DFT results

## interstitial C near the interface of SiO2 on the polar faces of 4H-SiC, 0.6 Å into the amorphous SiO2 from interface 2, the C face, (000-1), of 4H-SiC against SiO2, bonded to 1 C + 2 O at charge +2, bonded to 1 C + 1 H + 1 O + 1 Si at charge -2
DFT (r2SCAN) results
remark: one site in one model; a metastable level in HSE06; includes a wider rearrangement of the stack; the same calculation in HSE06 missed its lab check
trap energy ET − EV for the +2/+1 transition, with EV of 4H-SiC: 0.03 eV